DFT results

According to WC, the CuS3ScSn (110) surface (space group #36) (10.8 Å film) has a theoretical energy gap of 1.38 eV.
At the r²SCAN level, Ge incorporated on the P sublattice (Ge_{P}) (site 1 of 8) in ordered In0.625Al0.375P (space group #8) (1 in 16) shows a cell length a of 27.77 Å, a b-axis lattice constant of 4.038 Å, a lattice parameter c of 7.017 Å, a mean dopant–neighbour distance over the 4 closest atoms of 2.573 Å and a ΔV/V (per-atom volumes) of 0.621 %.
According to HSE, GaHf6InN (space group #216) has a DOS within ~0.4 eV of EF of 0.591 states/eV per atom.
At the HSE level, a neutral H interstitial (H_{i}) in Ba2BrF2I (space group #99) (24-atom cell) (remark: doubtful: two programs disagree under PBEsol) shows a maximum site-projected spin moment of 0.679 Bohr magnetons.
According to r²SCAN, a neutral Cu antisite on the Y site (Cu_{Y}) in CuSeY2 (space group #166) (28-atom cell, from the pure elements) has an energy of formation of 2.29 eV.
According to PBEsol+DMFT, Heusler NbCo2Al (space group Fm-3m) has a largest long-lived d-shell local moment in the paramagnetic state of 0.547 Bohr magnetons and a maximum instantaneous local moment of a d shell of 1.706 Bohr magnetons.
According to HSE12, Ta substituting for Nb in NbVInC (space group P-3m1) (1 in 8) has a DOS within ~0.4 eV of EF of 0.356 states/eV per atom.
At the r²SCAN level, Ni incorporated on the Au sublattice (Ni_{Au}) (next to 7 In and 1 Sb) in Au3In4Sb2 (space group #156) (1 in 12) shows a DOS within ~0.4 eV of EF of 0.336 states/eV per atom.
At the HSE level, Hg incorporated on the Ag sublattice (Hg_{Ag}) in AgCs4I3 (space group #65) (1 in 4) shows a theoretical largest eigenvalue gap in the neighborhood of the Fermi level of 1.863 eV, a theoretical E_gap (HOMO-LUMO) of 0.501 eV, a M_tot per cell of 1 Bohr magnetons and a maximum site-projected spin moment of 0.314 Bohr magnetons.
According to HSE, Zr incorporated on the Sc sublattice (Zr_{Sc}) in AsNbSc (space group #129) (1 in 8) has an energy of substitution of -0.06 eV.
According to GAM, the Br4CaTl2 (001) surface (space group #12) (15.8 Å film) (remark: doubtful: it includes the strain energy of another functional's geometry) has a specific surface energy of 0.09 J/m2.
At the PET-MAD-S 1.6 (machine-learned potential) level, Ge incorporated on the Si sublattice (Ge_{Si}) (next to 6 Cu and 3 Mg) in CuMgSi (space group #157) (1 in 9) shows an energy of substitution of -0.07 eV.